[PET-OMAD-S (machine-learned potential)] InIr4Y5 [P4/mmm]: energy of formation = -0.73 eV per atom
[HSE06] Nb5Ru6Pd [Immm], (001) surface, 6.4 Å film: density of states within about 0.2 eV of the Fermi level = 0.629 states/eV per atom
[HSE06] MgRh2 [P63/mmc], (10-10) surface, 13.2 Å film: calculated band gap = 0.00 eV
[PBEsol] In2AlAs3 [C2], (100) surface, 6.3 Å film: ionization potential = 5.06 eV
[PBEsol] W6Ta [R-3]: energy of formation = -0.05 eV per atom
[r2SCAN] AgPtZrMg [F-43m]: lattice constant a = 6.601 Å
[HSE06] La2FeMoCu2Al10 [C2] (remark: doubtful): net moment = 0.14 μB per atom
[LDA] Zn6Zr2Sc, slab model of the (10-10) surface, t_film ≈ 13 Å, surface ∥ parent {11-20}_hex, In replacing the outermost Zn: density of states within about 0.2 eV of the Fermi level = 0.833 states/eV per atom
[r2SCAN+rVV10] Co2RhNb [P4/mmm], copper-for-rhodium substitution (Cu(Rh)), substitution level 1/8: substitution energy = 0.95 eV
[HSE06] (101) GaKPo2 surface [I4/mcm], 5.5 Å thick film: mean distance to the nearest neighbour = 2.979 Å, distance between the film's outermost nuclei = 3.729 Å, shortest distance between two atoms = 2.729 Å
[HSE06] GaSc2YN4 [Pm], neutral nitrogen vacancy (V(N)) (next to 1 Ga, 1 Sc and 2 Y), simulation box of 32 atoms: mean outward shift of the defect site's first shell of neighbours = -0.024 Å, largest shift of a host atom = 0.186 Å
[r2SCAN] (110) full-Heusler SnNi2Hf surface [Fm-3m], 11.0 Å thick film: surface energy = 1.63 J/m²
[r2SCAN] AlNiRuMg [F-43m]: lattice constant a = 5.951 Å
[LDA] Co2Cu2Al [I4/mmm], (001) surface, 21.3 Å film: density of states within about 0.2 eV of the Fermi level = 1.125 states/eV per atom, spin polarisation near the Fermi level = -58.95 %, largest spin moment on one atom = 0.705 μB, magnetocrystalline anisotropy (positive for an easy axis) = -0.074 meV/atom, magnetocrystalline anisotropy per area of the film (positive for an easy axis) = -2.342 mJ/m², orbital moment of the most magnetic element = 0.023 μB
[HSE06+D3] Bi3SbS2Te4 [Pm], ultrathin sheet, layer count 2: mean distance to the nearest neighbour = 2.886 Å, height between the outermost atoms = 17.86 Å, mean spacing of the layers = 10.27 Å
[HSE06] (11-20) WRbCl6 surface [R-3m], 9.5 Å thick film: density of states within about 0.2 eV of the Fermi level = 0.650 states/eV per atom